Calculated properties

trigonal AuMg₃ (space group P3̄c1, trigonal), r2SCAN-optimized geometry / r2SCAN + SOC + Boltzmann transport with a constant mean free path (remark: not checked against measurements) / orbital magnetoresistance with the field perpendicular to the current (three-axis average, field × mean free path = 100 T nm) 7.5 % / orbital magnetoresistance with the field perpendicular to the current (three-axis average, field × mean free path = 1000 T nm) 100 % / longitudinal orbital MR (three-axis average, field × mean free path = 100 T nm) 4.2 % / longitudinal orbital MR (three-axis average, field × mean free path = 1000 T nm) 36 %
reaction Co(EtCp)2(g) + 5 H2(g) → Co(s) + 7 C2H4(g) / ωB97M(2) with measured sublimation enthalpies (remark: the same calculation in ωB97M-V missed its lab check) / ΔH_rxn(298 K) 3.36 eV